1. monoclinic aluminum niobate (AlNbO4) (P2/c, No. 13): r2SCAN meta-GGA effective mass of electrons 1.45 m_0
2. rhombohedral CaS2C2O6F6 (R-3, No. 148), 2D form, 2 ML: rVV10 effective mass of electrons 0.68 m_0
3. tetragonal KNaAuAsO4 (I-4, No. 82): DFT (PBEsol) (remark: doubtful: the gap is so narrow that the bands may be inverted) effective mass of electrons 0.43 m_0
4. monoclinic Na2Li2ZrO4 (C2/m, No. 12): r2SCAN meta-GGA effective mass of electrons 0.66 m_0
5. tetragonal NaLi3Be4Sb4 (I4mm, No. 107): DFT (PBEsol) effective mass of electrons 0.57 m_0
6. ilmenite-type CuVO3 (R-3, No. 148): mBJ effective mass of electrons 1.84 m_0
7. CsTaAsPO8 (Cm): HSE06 hybrid DFT (remark: doubtful: two programs disagree under PBEsol) effective mass of electrons 1.28 m_0
8. monoclinic tin selenide (SnSe) (P21/m, No. 11), 2D form, 2 ML: EV93 (remark: doubtful: the cells may differ in a second way, such as a distortion that only some of them made, so their differences needn't come from the stated change) effective mass of electrons 0.20 m_0
9. trigonal boron monoselenide (BSe) (P-3m1, No. 164): r²SCAN+D3(BJ) effective mass of electrons 0.35 m_0
10. Cu6V2S4Te3Se (Cm): r2SCAN meta-GGA (remark: doubtful) effective mass of electrons 1.46 m_0
11. Ra2CaWO6 (Fm-3m): r2SCAN meta-GGA effective mass of electrons 0.81 m_0
12. Pb2TeO5 (C2/m): r2SCAN meta-GGA effective mass of electrons 0.60 m_0